First-principles data

| compound | space group | method | binding energy of the lowest excitonic state corrected for screening by lattice polarisation [eV] | radius of the lowest excitonic state with phonon screening [angstrom] | relative reduction in binding energy of the lowest exciton (direct or indirect) due to ionic screening [%] | upper phonon energy cutoff capturing nine-tenths of the lattice contribution to screening [meV] |
|---|---|---|---|---|---|---|
| BaS3 | P-421m, No. 113 | r2SCAN+rVV10 | 0.1051 | 7.7 | 40 | 30 |